Ga₃CdZn₂V [No. 12] by PBEsol (remark: doubtful: the cell and its end members may not have kept one structure) -> ΔE_mix vs. R3̄m VZn₃Ga₃ and R3̄m VCd₃Ga₃ 14.22 meV atom⁻¹